Crystal; Space group; Method; Formation enthalpy [eV per atom]
orthorhombic TbMoB4; Pbam, orthorhombic; r²SCAN; -0.68
rhombohedral Zr2Co3Ge; R-3m, rhombohedral; r²SCAN; -0.35
ScZrZnGa; F-43m; r²SCAN; -0.48
hexagonal Ba4Al3Si5; P-6m2, hexagonal; r²SCAN; -0.46